Simulation summary

An F atom (bonded to Mo, and to 2 Hf of the surface) of intact adsorbed MoF6 on bare monoclinic HfO2(001) (coverage 0.95 per nm²) was studied in r²SCAN ΔSCF on r²SCAN+rVV10 geometries (remark: not checked against measurements; the surface is metastable, as it has a lower form; partly dissociated, with a bond stretched by over 18%; at best metastable, as a reacted form is lower; a bond of the surface opens), where its F 1s core-electron binding energy shift (ΔCEBE) relative to F bound to Mo in an isolated MoF₆ molecule equals -2.11 eV, its F 1s BE shift, initial-state part (reference: F bonded to Mo in gas-phase MoF₆) equals -0.98 eV and its final-state relaxation contribution to the F 1s chemical shift from fluorine bonded to molybdenum in the free MoF₆ molecule equals -1.13 eV.